Calculated properties

Within r²SCAN, V_OH defect (one H inside an O vacancy) in a-In-Ga-Zn-O with In:Ga:Zn = 1:3:2 (0 charge state, H–Ga and H–In bond lengths 1.63 and 2.25 Å, shortest H···O distance 2.75 Å) (remark: a learned potential made the glass) is found to have a H Bader charge of -0.46 e.
H migration by the interstitial mechanism in V2N (P-31m) (at the highest saddle for diffusion within the (001) plane, H next to 3 V) was studied in r²SCAN, where its H Bader charge equals -0.59 e and its volume of the H atom's Bader basin equals 4.2 Å3.